HfZrO4 (space group Pc), Al on Hf's site next to La on Hf's site, an ordered alloy
functional: DFT (r2SCAN)
remark: the host may rearrange around Al_Hf–La_Hf(0)
Eb for Al_Hf[0] + La_Hf[0] -> (Al_Hf-La_Hf)[0] (isolated defects minus complex): 1.23 eV

KSn(C2O4)F (space group #14)
functional: hybrid DFT (HSE06)
calculated monolayer bandgap Eg: 4.29 eV